First-principles data

At the r2SCAN level, Cs1 F5 Pu1 (C2/c) shows a m$_{h}$* along c of 17 m_0.
According to r2SCAN shifted to the HSE06 gap with spin–orbit coupling, FrRbI2 (R-3m) has a static index of refraction (electronic only) of 1.72, an ε$_{inf}$ of 2.95, a refractive index at 589 nm of 1.76, an optical anisotropy Δn in the long-wavelength limit of 0.005, a birefringence (λ = 589 nm) of 0.006 and an Abbe number of 26.
According to r2SCAN, Au1 Ba8 Pt2 Rh1 (P2/m) has a main component V$_{zz}$ of the EFG tensor at Rh of 0.47 ×10²¹ V/m² and a η of the EFG at Rh of 0.80.
At the r2SCAN level, Ba1 Si4 Sr1 (C222$_{1}$) shows a Ba 5d PDOS at E$_{F}$ (states/eV/Ba atom) of 0.047, a Sr 4d PDOS at E$_{F}$ (states/eV/Sr atom) of 0.037 and a Si 3p PDOS at E$_{F}$ (states/eV/Si atom) of 0.025.